Calculated properties

Within r²SCAN molecular dynamics, one impact of a neutral 25 eV Xe atom on GaN(0001) carrying 3 Cl per 4 outermost Ga (normal incidence aimed 1.42 Å from Cl and 0.16 Å from Ga, these being 1.8 Å above and 0.1 Å below the top respectively, slab at 0 K) (remark: one trajectory, not a mean) is found to have a kinetic energy of the atoms that stay (at the run's end, after 522 fs) of 7.12 eV, a gain in potential energy (at the run's end, after 522 fs) of 6.81 eV and an energy carried off by the damping that stands for the surrounding solid (at the run's end, after 522 fs) of 8.06 eV. the Sb-for-Si substitution at the bilayer-graphene/Pnma NiSi(010) coincidence interface (substituting for Si 1.6 Å from the interface plane, one solute atom per 1.13 nm², matched at 4:21 surface cells, rotated by 12.6°, graphene strained by 2.4% and 1%) was studied in r²SCAN+rVV10 (remark: not checked against measurements; an idealized interface, with no sites tried inside the graphene), where its segregation energy from a substitutional site in bulk NiSi (negative if bound) equals -1.88 eV. The band of the Si-O stretch of OH bonded to Si (the lower in wavenumber of 2 such; 6 modes per cell) at the reacting site before the step O-H* + Hf(NMe2)4 → O-Hf(NMe2)3* + HNMe2 on 4H-SiC(0001), with one OH on each top Si atom (1.0 nm² cell) was studied in DFT (PBEsol) (remark: not checked against measurements; an idealized termination; rough, from few k-points), where its infrared intensity (per cell, summed over both in-plane directions) equals 120 km/mol. Within binary-encounter-Bethe (BEB) theory on Hartree-Fock orbitals with an ωB97M-V threshold, gaseous SiClI3 (name: chlorotriiodosilane) (remark: this method missed its lab check) is found to have a peak total electron-impact ionization cross section of 20.5 Å². Ta(NMe2)5 adsorbed on Ge(100)-(2×1), with one OH and one H on each dimer, and every OH on the same side of the row (coverage 0.78 per nm², intact) was studied in HSE06-D3//r²SCAN+rVV10 (remark: not checked against measurements; at best metastable, as a reacted form is lower in r2SCAN+rVV10), where its adsorption energy (negative if bound) equals -1.02 eV. wurtzite AlN alloyed with Ca and Zr at 16.7% and 16.7% of the cation sites, respectively ((0001) epitaxial film, biaxial strain of 0%, alloy modelled by one Al<sub>32</sub>Ca<sub>8</sub>Zr<sub>8</sub>N<sub>48</sub> SQS, spatially uniform P reversal passing through hexagonal BN-like layers) was studied in DFT-LDA (remark: the same calculation in r2SCAN+rVV10 missed its lab check; real films switch at far lower fields), where its intrinsic coercive field from the path's steepest slope (forward) equals 24.7 MV/cm and its intrinsic coercive field from the path's steepest slope (backward) equals 24.9 MV/cm. PtAl<sub>2</sub> [Fm-3m] (fluorite phase, relaxed tensile test along [100], constant confining pressure of 8 GPa, σ and ε referenced to the hydrostatically compressed crystal) was studied in r2SCAN meta-GGA (remark: past the first instability in r2SCAN), where its true tensile stress (at 10% tensile strain) equals 8.52 GPa, its true tensile stress (at 12.5% tensile strain) equals 10.2 GPa, its true tensile stress (at 15% tensile strain) equals 12.4 GPa, its true tensile stress (at 17.5% tensile strain) equals 14.6 GPa, its true tensile stress (at 20% tensile strain) equals 17.1 GPa and its true tensile stress (at 22.5% tensile strain) equals 20.0 GPa. A Ga atom (neighbours O at 1.83, 1.85, 1.89 and 1.94 Å; nearest metal Ga at 3.13 Å; 4.45 Å from the defect) at an O vacancy (charge +1; the missing O was bonded to 2 Ga and 1 Zn; nearest metals Ga at 1.7 Å, Ga at 2.5 Å, Zn at 2.6 Å, Ga at 2.9 Å and Ga at 3.5 Å) in amorphous In-Ga-Zn oxide (In:Ga:Zn = 1:4:1) was studied in LAK on r²SCAN geometries (remark: not checked against measurements; a learned potential made the glass; it may ionize in a larger cell; the isotropic part lacks core polarization; this form is never the stable one in HSE06), where its isotropic ⁶⁹Ga hyperfine coupling equals 168 MHz, its principal ⁶⁹Ga hyperfine value (smallest in size) equals 164 MHz, its principal ⁶⁹Ga hyperfine value (middle in size) equals 164 MHz and its principal ⁶⁹Ga hyperfine value (largest in size) equals 177 MHz. Fe on Ga's site next to Ge on Ga's site in β-Ga2O3 [C2/m] (charge 0, spin 2, on the Ga site with 4 O at a mean 1.84 Å and the Ga site with 6 O at a mean 2.00 Å, about C1 symmetry, nucleus: O with 3 Ga at 1.85 to 2.06 Å and 1 Fe at 2.09 Å, 2.09 Å from the atom with the most spin, mean of 2 alike) was studied in r²SCAN on HSE06 geometries, where its net spin on the atom (in its Voronoi cell) equals 0.048 electrons. The reaction Ge-Ge + HCl → Ge-Cl + H-Ge of one molecule with one Ge-Ge bond in GeSe in the amorphous state (at one 2.6 Å bond picked for a low transition state, with the attacked Ge bonded to 3 Se and 1 Ge, and the leaving Ge to 2 Se and 1 Ge at angles of 92° and 93° to the bond, before the molecule comes) was studied in r²SCAN+rVV10 (remark: a learned potential made the glass), where its Bader charge of the attacked Ge equals 0.67 e and its Bader charge of the leaving Ge equals 0.60 e. Zn<sub>2</sub>SnO<sub>4</sub> (P<sub>4122</sub>) with Ga at 1.5×10²¹ cm⁻³ on 6.25% of Zn sites (neutral dopant in a periodic supercell, site coordinated by 6 O, undoped r2SCAN lattice parameters, site symmetry 2, without SOC) was studied in r2SCAN meta-GGA (remark: the same calculation in HSE06 missed its lab check; another form is close in energy, and other methods may prefer it), where its optical effective mass along c (undoped host with as many electrons in rigid bands) equals 0.465 m_e and its optical effective mass perpendicular to c (undoped host with as many electrons in rigid bands) equals 0.474 m_e. Within r²SCAN+rVV10, an m-Hf<sub>0.5</sub>Zr<sub>0.5</sub>O<sub>2</sub> (110) slab in vacuum (P21/c, 8 cation layers) (alternating Hf and Zr planes, 3 HCl adsorbed per 38 Å² cell on each surface) (remark: not checked against measurements) is found to have a surface energy (mean of both faces, relative to the crystal and free HCl at 0 K) of -0.24 J/m², an energy relative to the bulk monoclinic (P21/c) phase and free HCl at 0 K of -70.6 meV per cation, an energy of the crystal that it was cut from relative to the bulk monoclinic (P21/c) phase of 0.4 meV per cation and an energy change from the bare film (per HCl taken up, negative if favorable) of -1.623 eV. The indium-hydrogen pair (In<sub>Hf</sub>–H<sub>i</sub>) in monoclinic HfO<sub>2</sub> [P2<sub>1</sub>/c] (charge +1, spin 1/2, about C1 symmetry, nucleus: O with 3 Hf at 2.09 to 2.14 Å and 1 O at 2.32 Å, 2.32 Å from the atom with the most spin) was studied in r²SCAN on HSE06 geometries, where its quadrupole coupling eQVzz/h of ¹⁷O equals -4.86 MHz and its net spin on the atom (in its Voronoi cell) equals 0.316 electrons. The reaction F(g) → F(surface) on initially bare Ag(100), after adsorbing 12.0 F per nm² (1.33 nm² cell) was studied in rev-vdW-DF2//r²SCAN+rVV10 (remark: r2SCAN+rVV10 missed its lab check; a rebuilt layer, which a real surface needn't reach), where its mean reaction energy (from zero up to this coverage) equals -3.52 eV. The gallium-hafnium pair (GaAl–HfAl) in α-Al<sub>2</sub>O<sub>3</sub> (charge +1, atom: Ga with 6 O at 1.88 to 2.11 Å, part of the defect) was studied in HSE06 ΔSCF on r²SCAN geometries (remark: such values missed their lab check, which had only other elements), where its core-level Ga 2p binding-energy shift (relative to Ga on Al's site at charge 0) equals 0.59 eV. a free-standing (001) film of 6 cation layers cut from monoclinic (P21/c) HfO2 (2×1 cell, bare, doped with 1 Be for Hf and 1 O vacancy per 53 Å² cell, dopants in the outermost cation layer) was studied in one-shot HSE06 on r²SCAN+rVV10 orbitals and geometries (remark: the same calculation in r2SCAN+rVV10 missed its lab check; the doped film is only metastable with the dopants in the middle), where its segregation energy from the film's middle (negative if favorable) equals -2.055 eV per Be. Within spin-polarized r²SCAN+rVV10 on geometries relaxed without spin, a short-circuited TiN(111)/ZrO<sub>2</sub>(001)/TiN(111) capacitor with a polar Pca2_1 film and Ti-terminated electrodes (8 cation planes thick, rock-salt TiN strained to fit the film, abrupt single-domain model, polarization counted from cubic fluorite, with 1/2 F added for each outermost cation at its top interface, at the bottom electrode) (remark: the same calculation in r2SCAN+rVV10 missed its lab check; a band edge is near the Fermi level in r2SCAN+rVV10, so carriers may spill into the film; electrons in the film probably pin an interface's barrier; includes any change in the interface's bonding) is found to have a change in the electron barrier on polarization switching (pointing away from the electrode minus toward it) of 0.60 eV. A Ga atom (bonded to 4 O at 1.80 to 1.88 Å) (the higher in coupling of 2 such) in amorphous Ga-Zn mixed oxide with a molar Ga-to-Zn ratio of 1:1 (quenched, defect-free, sample ID 7) was studied in HSE06 on r²SCAN geometries (remark: such values missed their lab check; a learned potential made the glass), where its quadrupole coupling C_Q of ⁷¹Ga equals 13.1 MHz. Zirconium on the gallium site (ZrGa) in ordered Ga<sub>0.5</sub>Al<sub>0.5</sub>Sb [P-4m2] (alloy with an ordered atomic arrangement) was studied in r²SCAN+rVV10 with HSE06 band edges (remark: this method missed its lab check on levels), where its zero phonon line (hole capture at charge 0) equals 0.66 eV, its relaxation energy (hole capture at charge 0) equals 0.06 eV and its emission width at 300 K (hole capture at charge 0) equals 0.14 eV. An O atom (bonded to 2 In and 2 Ga; 2.90 Å from the defect) at interstitial H (charge -1; as H on metal; nearest metals Ga at 1.7 Å, In at 1.9 Å, Ga at 3.1 Å, Ga at 3.2 Å and In at 3.2 Å) in amorphous In-Ga mixed oxide with a molar In-to-Ga ratio of 1:2 was studied in HSE06 on r²SCAN geometries (remark: such values missed their lab check; a learned potential made the glass; usually not the lowest form at this charge; includes a lasting rearrangement of the glass), where its quadrupole coupling C_Q of ¹⁷O equals -2.82 MHz. Within r²SCAN-D4//ωB97X-D3(BJ), the gas-phase dissociative ionization e⁻ + GaCl2(iPr-amd) → GaCl(iPr-amd) + Cl⁺ + 2 e⁻ (iPr-amd: N,N'-diisopropylacetamidinato) (remark: not checked against measurements) is found to have a thermochemical threshold energy at 0 K of 17.52 eV. Within optB88-vdW on rev-vdW-DF2 geometries, an ordered monolayer of the sulfonic acid C12H26O3S (R-SO3H → RSO3* + H*, R = dodecyl, H* on a surface anion) on bare (110) surface of RuO<sub>2</sub> (coverage 2.55 molecules nm⁻², 1 per surface cell) (remark: this kind of calculation missed its lab check; r2SCAN+rVV10's magnetism here may be an artefact; such changes were mostly too negative; noisy by about 0.05 eV; without spin, though the layer may be magnetic) is found to have a change in work function on coating of -1.09 eV. The 11 non-hydroxyl O atoms (those within 4 Å of the defect) at interstitial H (charge -1; as a hydroxyl; nearest metals In at 2.6 Å, In at 2.6 Å, In at 2.7 Å, In at 2.8 Å and In at 3.1 Å) in amorphous In-Ga-Zn oxide (In:Ga:Zn = 10:1:1) was studied in r2SCAN meta-GGA (remark: not checked against measurements; a learned potential made the glass; it may ionize in a larger cell; metals trap two of the electrons, and in HSE06 such forms are almost never as stable as charge +1; without the cell's charged background, about 0.2 eV higher per unit of positive charge), where its mean initial-state O 1s binding-energy shift (relative to the same atoms without the defect) equals 0.09 eV. An O atom (bonded to 3 Ga; 3.62 Å from the defect) at interstitial H (charge -1; as H on metal; nearest metals Ga at 1.6 Å, Ga at 2.3 Å, Ga at 2.4 Å, Ga at 2.9 Å and In at 3.2 Å) in amorphous In-Ga oxide (In:Ga = 1:5) was studied in HSE06 on r²SCAN geometries (remark: such values missed their lab check; a learned potential made the glass; usually not the lowest form at this charge), where its quadrupole coupling C_Q of ¹⁷O equals 5.20 MHz.